YCoGe2 (space group Cmcm) ((011) top surface, current in that plane and perpendicular to [100], single crystal with fully diffuse surfaces) was studied in r²SCAN + a Boltzmann size-effect model (remark: not checked against measurements; its bulk resistivity comes from a calculation that missed its lab check), where its 295 K resistivity of a 5 nm-thick film equals 97.4 μΩ·cm, its 295 K resistivity of a 10 nm-thick film equals 76.2 μΩ·cm and its 295 K resistivity of a 20 nm-thick film equals 65.3 μΩ·cm.